Simulation summary

Y-doped wurtzite ZnO with Y on 8.33% of cation sites and charge-compensating vacancies on 4.17% of cation sites, zero stress, one Zn42Y4O48 SQS supercell, coherent switching path through the planar layered-hexagonal structure | r²SCAN | spontaneous polarization (half the charge switched along c) 84.8 μC/cm²
wurtzite AlN alloyed with Y at 8.33% of the cation sites, (0001) layer under equibiaxial strain of +3%, one Al44Y4N48 special quasi-random cell, domain-wall-free polarity inversion through the h-BN-like layered structure | LDA | spontaneous polarization (half the charge switched along c) 111.3 μC/cm²